Crystal; Symmetry; Case; Method; Enthalpy of formation [eV atom⁻¹]; expt.
Ca2Fe3O8; P-1; -; DFT-r2SCAN; -2.07; -
Ti3SBr7; No. 156; -; r2SCAN+rVV10; -1.48; -
MoFeI5; No. 67; -; DFT-r2SCAN; -0.38; -
Mn3S4; No. 141; -; DFT-r2SCAN; -0.95; -
Mg3Ba2Si2N6; No. 12; nonmagnetic calculation; DFT-r2SCAN; -1.10; -
TiW3; P4/mmm; -; DFT-r2SCAN; -0.02; -
SrRbAs; No. 129; -; DFT-r2SCAN; -0.97; -
Co2KF6; No. 216; -; DFT-HSE06; -2.51; -
Al2Cr2V3C3; No. 166; nonmagnetic calculation; DFT-r2SCAN; -0.38; -
NiMgP; No. 216; -; DFT-r2SCAN; -0.48; -
Cu9O20P4H2; No. 2; -; DFT-r2SCAN; -1.48; -
GaV3N; No. 63; nonmagnetic calculation; DFT-r2SCAN; -0.77; -
Pd2F5; No. 20; -; DFT-r2SCAN; -1.42; -
InZr6Sc3; No. 11; -; DFT-r2SCAN; -0.14; -
PtNiSi; No. 62; nonmagnetic calculation; DFT-r2SCAN; -0.62; -
VHf2O6; No. 136; -; DFT-PBE; -3.00; -
VCr4MgS8; No. 10; -; DFT-r2SCAN; -1.18; -
NiCs2Cl5; No. 123; -; r2SCAN+U+rVV10; -1.53; -
Ag3Cs3Sb2; No. 166; -; DFT-HSE06; -0.41; -
CrRbF4; No. 127; -; r2SCAN+U+rVV10; -3.11; -
TcVAcSrO6; No. 12; -; DFT-r2SCAN; -2.86; -
BeScGe; No. 194; -; DFT-PBE; -0.59; -
chalcopyrite-type LiPN2; -; -; DFT-PBE; -0.79; -
kesterite ZnAg2GeS4; -; -; r2SCANh; -0.52; ZnAg2GeS4 (phase not stated): formation enthalpy -449.2 kJ/mol (298.15 K, from equilibrium with GeS, GeS2 and ZnS, extrapolated from about 500 K, EMF of galvanic cells)
Mn2OCl2; I4/mmm; -; r2SCAN+U+rVV10; -1.64; -
rocksalt YSe; No. 225; -; DFT-PBE; -1.78; -
ZrZn; R-3m; -; DFT-r2SCAN; -0.30; -
CaSnF4; P4/nmm; -; HSE06+D3; -3.12; -
Cd4TlAsSe4; No. 44; -; r2SCAN+rVV10; -0.54; -
MnO; No. 12; -; DFT-r2SCAN; -1.87; MnO (cubic, Fm-3m): formation enthalpy -385.1 kJ/mol (298 K)
BaZnC2O6; No. 167; -; DFT-PBE; -1.83; -
Cs2LiLaAs2; Ibam; -; DFT-r2SCAN; -0.93; -